DFT results

Cs (Im-3m) (-1.5% biaxial strain in the (111) plane) was studied in SevenNet-l3i5 (machine-learned potential) (remark: doubtful: the result may have an error that comes from the set-up or the analysis), where its energy relative to the unstrained cell equals 0.000 meV/atom and its mean in-plane stress, positive in tension equals 0.000 GPa.
Within MACE-MPA-0+D3(BJ) (machine-learned potential), GaInPAs (Pmm2, #25) (biaxial ε∥ = +1.5%, (001) plane) is found to have an energy relative to the unstrained cell of 2.592 meV/atom and a mean in-plane stress, positive in tension of 1.126 GPa.
Sn3Si5 (R3m) (+1% biaxial strain in the (0001) plane) was studied in PET-OMat-S (machine-learned potential), where its energy relative to the unstrained cell equals 2.101 meV/atom and its mean in-plane stress, positive in tension equals 1.298 GPa.
Bi2Te3 (R-3m, #166) (biaxial ε∥ = +1.5%, (0001) plane) was studied in LDA, where its energy relative to the unstrained cell equals 3.132 meV/atom and its mean in-plane stress, positive in tension equals 0.993 GPa.
PtCo6Mn (P4/mmm, #123) (biaxial ε∥ = +1.5%, (100) plane) was studied in PBEsol, where its energy relative to the unstrained cell equals 3.962 meV/atom and its mean in-plane stress, positive in tension equals 3.477 GPa.
Within PET-OMat-S+D3(BJ) (machine-learned potential), Al3In2As5 (R3m, #160) (biaxial ε∥ = -3%, (0001) plane) is found to have an energy relative to the unstrained cell of 19.63 meV/atom and a mean in-plane stress, positive in tension of -4.338 GPa.
HgCdS2 (P3m1, #156) (biaxial ε∥ = -2.4%, (10-10) plane) was studied in PET-OMAD-S (machine-learned potential), where its energy relative to the unstrained cell equals 6.496 meV/atom and its mean in-plane stress, positive in tension equals -1.754 GPa.
TiSi2O6 (C222) (-2.4% uniaxial strain along [010]) was studied in LDA, where its energy relative to the unstrained cell equals 2.105 meV/atom and its uniaxial stress, positive in tension equals -1.779 GPa.
Within PET-OMat-S (machine-learned potential), hcp La (P63/mmc, #194) ((0001) in-plane biaxial strain of +1.6%, no out-of-plane cell relaxation) is found to have an energy relative to the unstrained cell of 2.696 meV/atom and a mean in-plane stress, positive in tension of 0.700 GPa.
GeSi4C5 (Cm, #8) (-1.5% uniaxial deformation along [010]) was studied in PET-OMAD-S (machine-learned potential), where its energy relative to the unstrained cell equals 3.217 meV/atom and its uniaxial stress, positive in tension equals -6.454 GPa.
Within MACE-MPA-0 (machine-learned potential), Nb2Zr2HfC2N3 (Imm2, #44) (ε = +2.4% along [100], all other strain components zero) is found to have an energy relative to the unstrained cell of 8.924 meV/atom and a uniaxial stress, positive in tension of 9.781 GPa.
Within MACE-MPA-0 (machine-learned potential), Fe3NiB2 (Fmm2) (-2% uniaxial strain along [001]) is found to have an energy relative to the unstrained cell of 4.074 meV/atom and a uniaxial stress, positive in tension of -7.346 GPa.
Within PET-OMAD-S+D3(BJ) (machine-learned potential), In3Al4P3As4 (R3m) (-1.6% biaxial strain in the (0001) plane) is found to have an energy relative to the unstrained cell of 5.455 meV/atom and a mean in-plane stress, positive in tension of -2.396 GPa.
MgS (P63mc, #186) (biaxial ε∥ = -1%, (0001) plane) was studied in PET-OMat-S (machine-learned potential), where its energy relative to the unstrained cell equals 1.457 meV/atom and its mean in-plane stress, positive in tension equals -1.015 GPa.
Within CHGNet 0.3.0+D3(BJ) (machine-learned potential), MoW3S8 (P-6m2, #187) (biaxial ε∥ = +0.75%, (0001) plane) is found to have an energy relative to the unstrained cell of 1.323 meV/atom and a mean in-plane stress, positive in tension of 1.609 GPa.
Sn3GeSi2N8 (Pm, #6) (-1.5% uniaxial deformation along [010]) was studied in PBE, where its energy relative to the unstrained cell equals 3.025 meV/atom and its uniaxial stress, positive in tension equals -4.573 GPa.
Pb2STe (C2/m) (-1.5% uniaxial strain along [001]) was studied in PET-OMat-S (machine-learned potential), where its energy relative to the unstrained cell equals 0.916 meV/atom and its uniaxial stress, positive in tension equals -0.627 GPa.
Within vdW-DF2, AlCuRu (F-43m, #216) (biaxial ε∥ = +3%, (111) plane) is found to have an energy relative to the unstrained cell of 6.510 meV/atom and a mean in-plane stress, positive in tension of 2.171 GPa.
TaCu2KSe4 (Ama2, #40) ((010) in-plane biaxial strain of +2%, no out-of-plane cell relaxation) was studied in PBEsol, where its energy relative to the unstrained cell equals 2.480 meV/atom.
Al5AsSb4 (R3m, #160) (biaxial ε∥ = +2%, (0001) plane) was studied in PET-OMat-S (machine-learned potential), where its energy relative to the unstrained cell equals 7.809 meV/atom and its mean in-plane stress, positive in tension equals 2.108 GPa.
Bi4Pb7Se13 (C2/m, #12) (+0.5% uniaxial deformation along [100]) was studied in GFN1-xTB (tight binding), where its energy relative to the unstrained cell equals 0.095 meV/atom and its uniaxial stress, positive in tension equals 0.227 GPa.
cassiterite (SnO2) (+1.5% uniaxial deformation along [001]) was studied in LDA, where its energy relative to the unstrained cell equals 2.531 meV/atom and its uniaxial stress, positive in tension equals 4.654 GPa.
Within MACE-MPA-0 (machine-learned potential), TaTiGe2Si2 (F222, #22) (biaxial ε∥ = +0.8%, (001) plane) is found to have an energy relative to the unstrained cell of 2.085 meV/atom and a mean in-plane stress, positive in tension of 2.705 GPa.
GeC (Cm, #8) (-1.2% uniaxial deformation along [010]) was studied in PET-OMAD-S (machine-learned potential), where its energy relative to the unstrained cell equals 1.518 meV/atom and its uniaxial stress, positive in tension equals -3.462 GPa.
Within PET-OMAD-S (machine-learned potential), InGa3N3As (P3m1) (+2.4% uniaxial strain along [0001], other dimensions held) is found to have an energy relative to the unstrained cell of 6.081 meV/atom and a uniaxial stress, positive in tension of 5.247 GPa.
Within PBEsol, ZrNb5CN5 (P4mm) (-0.8% uniaxial strain along [001]) (remark: doubtful) is found to have an energy relative to the unstrained cell of 1.317 meV/atom.
Within rigid-ion Morse (force field), cubic BaTiO3 (Pm-3m) (-0.75% biaxial strain in the (110) plane) is found to have an energy relative to the unstrained cell of 1.590 meV/atom and a mean in-plane stress, positive in tension of -2.678 GPa.
Within PET-MAD-S 1.6 (machine-learned potential), AlMgSe2I (P2/m, #10) (+1.8% [001]/[010] shear strain) is found to have an energy relative to the unstrained cell of 0.373 meV/atom and a shear stress of 0.237 GPa.
Within MACE-MPA-0 (machine-learned potential), wurtzite BeO (P63mc) (-1% biaxial strain in the (0001) plane) is found to have an energy relative to the unstrained cell of 2.134 meV/atom and a mean in-plane stress, positive in tension of -4.965 GPa.
NiZn2O3 (P-3m1, #164) ((0001) in-plane biaxial strain of -3%, no out-of-plane cell relaxation) was studied in rigid-ion Morse (force field), where its energy relative to the unstrained cell equals 26.07 meV/atom and its mean in-plane stress, positive in tension equals -16.52 GPa.
Within r2SCAN+D3(BJ), In2Ga3N2As3 (Imm2) (+1% uniaxial strain along [100], other dimensions held) is found to have an energy relative to the unstrained cell of 0.984 meV/atom and a uniaxial stress, positive in tension of 1.656 GPa.
AlLuSc2O6 (P-6m2, #187) (-1.5% uniaxial deformation along [0001]) was studied in PET-OMat-S (machine-learned potential), where its energy relative to the unstrained cell equals 1.723 meV/atom and its uniaxial stress, positive in tension equals -3.018 GPa.